First-principles data

| Compound | Symmetry | Functional | Result |
|---|---|---|---|
| orthorhombic Ag3NbTe2S2 | Cmm2, orthorhombic | r2SCAN+rVV10 | one-dimensional r.m.s. amplitude of vibration of silver atoms at 298 K 0.166 angstrom; one-dimensional r.m.s. amplitude of vibration of niobium atoms at 298 K 0.104 angstrom; one-dimensional r.m.s. amplitude of vibration of tellurium atoms at 298 K 0.139 angstrom; one-dimensional r.m.s. amplitude of vibration of sulfur atoms at 298 K 0.134 angstrom |
| tetragonal BaSr2CaSb2O | I4mm, tetragonal | r2SCAN+rVV10 | one-dimensional r.m.s. amplitude of vibration of barium atoms at 298 K 0.108 angstrom; one-dimensional r.m.s. amplitude of vibration of strontium atoms at 298 K 0.100 angstrom; one-dimensional r.m.s. amplitude of vibration of calcium atoms at 298 K 0.127 angstrom; one-dimensional r.m.s. amplitude of vibration of antimony atoms at 298 K 0.101 angstrom; one-dimensional r.m.s. amplitude of vibration of oxygen atoms at 298 K 0.102 angstrom |
| monoclinic V5S8 | C2/m, monoclinic | r2SCAN | one-dimensional r.m.s. amplitude of vibration of vanadium atoms at 298 K 0.077 angstrom; one-dimensional r.m.s. amplitude of vibration of sulfur atoms at 298 K 0.077 angstrom |
| LiGaRh4O8 | F-43m | r2SCAN | one-dimensional r.m.s. amplitude of vibration of lithium atoms at 298 K 0.103 angstrom; one-dimensional r.m.s. amplitude of vibration of gallium atoms at 298 K 0.063 angstrom; one-dimensional r.m.s. amplitude of vibration of rhodium atoms at 298 K 0.054 angstrom; one-dimensional r.m.s. amplitude of vibration of oxygen atoms at 298 K 0.069 angstrom |